{"compound": "In2O3 with an amorphous structure", "system": "O atom (bonded to 4 In; 3.91 Å from the defect) at an O vacancy (charge 0; the missing O was bonded to 4 In; nearest metals In at 1.6 Å, In at 2.1 Å, In at 2.1 Å and In at 2.7 Å)", "method": "HSE06 on r2SCAN geometries", "remark": "such values missed their lab check; a learned potential made the glass; it may ionize in a larger cell; the sign means little, as η is near 1", "nuclear quadrupole coupling constant C_Q of ¹⁷O [MHz]": -2.11}
{"compound": "tetragonal (P42/nmc) ZrO2 with Gd on 6.25% of the cation sites and compensating vacancies on 1.56% of the O sites", "system": "clamped to the polar phase's (111) plane at +3% biaxial strain, in its own lowest orientation, one quasi-random Zr30Gd2O63 cell", "method": "r2SCAN+rVV10", "remark": "the tetragonal cell is distorted, and is tetragonal only on average", "mean atomic charge of Gd from Bader analysis [e]": 2.23, "mean atomic charge of Zr from Bader analysis [e]": 2.69, "mean atomic charge of O from Bader analysis [e]": -1.35}
{"compound": "otherwise H-passivated Si(001)-2×1 surface", "system": "reaction PH3(g) → PH2* + H* (dissociative adsorption; PH2 goes to the Si atom and H to the Ge atom) at the two atoms of one dimer (bare Si and bare Ge), surface supercell of 2.36 nm²", "method": "HSE06-D3(BJ)//r2SCAN+rVV10", "remark": "not checked against measurements", "binding energy before reaction (negative if bound) [eV]": -1.30, "energy of reaction, from isolated reactants to product [eV]": -2.19}
{"compound": "the reaction Al(CH3CH(CH2)CH3)2* + TaF5* → Al(CH3CH(CH2)CH3)2F* + TaF4* on Al-terminated Al3Ta(110)", "method": "harmonic transition-state theory on RPBE//rev-vdW-DF2", "base-10 logarithm of the per-site forward rate constant in s⁻¹ at 200 °C and unit coverages": 11.9, "base-10 logarithm of the per-site forward rate constant in s⁻¹ at 300 °C and unit coverages": 12.0, "base-10 logarithm of the per-site forward rate constant in s⁻¹ at 400 °C and unit coverages": 12.1, "log10 of the reverse rate constant in s⁻¹ at 300 °C, per site at unit coverages": 4.3}
{"compound": "cubic aluminum antimonide", "space_group": "F-43m", "system": "Cu_Al, charge state -2, free-carrier scattering neglected, defect concentration 1 × 10²⁰ cm⁻³", "method": "PBEsol (partly with r2SCAN force constants) + T-matrix and Boltzmann transport", "remark": "the same calculation in r2SCAN missed its lab check on dopants that give free carriers; the defect's scattering is probably a little low", "LTC at 300 K with a 20 nm boundary MFP [W/mK]": 3.99, "LTC at 300 K with a 100 nm boundary MFP [W/mK]": 8.58, "LTC at 300 K with a 1000 nm boundary MFP [W/mK]": 17.1}
{"compound": "SiFI3(ads) → SiI3(ads) + F(ads) on Si-terminated IrSi(011) (axes b < a < c)", "method": "optB88-vdW//rev-vdW-DF2", "remark": "the same calculation in rev-vdW-DF2 missed its lab check; the path may rise further; only an estimate, as no saddle converged", "forward activation barrier from the adsorbed reactant [eV]": 0.21, "transition-state energy referenced to the vapor-phase reactant [eV]": -0.70}
{"compound": "InF3 (01-12) surface", "system": "reaction In* + 3 F* + 2 CH3OH(g) → In vacancy + InF(OCH3)2(g) + 2 HF(g) at a top In atom (originally bonded to 6 F), cell area 1.17 nm²", "method": "ωB97M-V//r2SCAN+rVV10", "remark": "r2SCAN+rVV10 missed its lab check on which materials etch", "overall reaction energy per atom removed [eV]": 5.53}
{"compound": "a regular Si-Si bond near the interface of Si4O5N2 on Si(001)", "system": "1.0 Å into the Si from interface 1", "method": "TASK", "remark": "one site in one model; shallow levels aren't counted", "stable defect charge state q from VBM to CBM of Si [e]": 0.00}
{"compound": "wurtzite-type GaN with lithium substituted on 12.5% and zirconium on 25% of the cation sites", "system": "cell and ions relaxed to zero stress, one Ga30Zr12Li6N48 SQS cell, single ferroelectric domain", "method": "PBEsol", "remark": "not checked against measurements", "elastic modulus C11 [GPa]": 238, "elastic modulus C12 [GPa]": 116, "elastic modulus C13 [GPa]": 101, "elastic modulus C33 [GPa]": 159, "elastic modulus C44 [GPa]": 69}
{"compound": "neutral Ge atom interacting with a neutral Sn atom in vacuum", "system": "lowest state found, head-on (180° c.m. scattering), c.m. energies", "method": "scalar-relativistic MP2", "remark": "not checked against measurements", "minimum internuclear distance at a collision energy of 1 eV [angstrom]": 1.870, "minimum internuclear distance at a collision energy of 3 eV [angstrom]": 1.777, "minimum internuclear distance at a collision energy of 10 eV [angstrom]": 1.597, "minimum internuclear distance at a collision energy of 30 eV [angstrom]": 1.375, "minimum internuclear distance at a collision energy of 100 eV [angstrom]": 1.115, "minimum internuclear distance at a collision energy of 300 eV [angstrom]": 0.890}
{"compound": "PH on Ni/Si-terminated NiSi(111)", "method": "rev-vdW-DF2", "Bader net charge Q_ads [e]": -0.70, "Δφ on adsorption at 1.16 nm² per adsorbate [eV]": -0.16, "harmonic ν_max of the adsorbate [cm-1]": 2215}
{"compound": "cubic nickel monoaluminide", "space_group": "Pm-3m", "system": "constant hydrostatic P = −2 GPa, tension ∥ [111], other σ_ij relaxed, σ and ε referenced to the state under P alone", "method": "r2SCAN", "remark": "past the first instability in r2SCAN", "dilatation at 12.5% applied strain in tension [%]": 7.3, "dilatation at 15% applied strain in tension [%]": 8.6, "dilatation at 17.5% applied strain in tension [%]": 9.8, "dilatation at 20% applied strain in tension [%]": 11.1, "dilatation at 22.5% applied strain in tension [%]": 12.3, "dilatation at 25% applied strain in tension [%]": 13.6}
{"compound": "bare Mo(110)", "system": "full inhibitor layer of aniline (bound by aniline → C6H6N* + ½ H2), 1.54 nm² cell, 2.6 molecules per nm²", "method": "r2SCAN+rVV10", "work function [eV]": 3.11}
{"compound": "bare Ru(0001) slab", "system": "C atom (bonded to 2 H, and to 3 Ru of the surface) of intact adsorbed CH2, surface coverage 0.99 nm⁻²", "method": "r2SCAN+rVV10", "shortest C-H bond distance [angstrom]": 1.10, "max. C-H bond distance [angstrom]": 1.21, "length of the shortest bond from carbon to surface ruthenium [angstrom]": 2.06, "longest adsorbate–surface C–Ru bond [angstrom]": 2.14, "height above the topmost non-hydrogen atom of the adsorbate-free surface [angstrom]": 1.4}
{"compound": "substrate-free HfO2 film 6 cation layers thick, cut parallel to the (100) plane of the antipolar Pbca crystal", "system": "Miller indices referred to a 10.0 × 5.2 × 5.0 Å cell, 1 NH3 adsorbed per 26 Å² surface cell on each side", "method": "HSE06 on r2SCAN+rVV10 geometries", "remark": "not checked against measurements", "surface energy per unit area (mean of both faces, relative to the crystal and free NH3 at 0 K) [J/m2]": 1.1, "energy with respect to the bulk monoclinic (P21/c) phase and isolated NH3 at 0 K [meV per cation]": 352.2, "bulk energy difference ΔE, parent phase minus monoclinic (P21/c) phase [meV per cation]": 57.8, "integral adsorption energy per NH3, starting from the uncovered film (negative for exothermic uptake) [eV]": -1.436}
{"compound": "cubic gallium antimonide", "space_group": "F-43m", "system": "H interstitial at the (111) coherent twin boundary, ortho-twin, in the +1 charge state", "method": "HSE06 on r2SCAN geometries", "remark": "not checked against measurements", "minimum segregation energy over sites in the planar fault, for the side of the polar fault on which the defect has the lower energy, negative if bound to the fault [eV]": -0.050}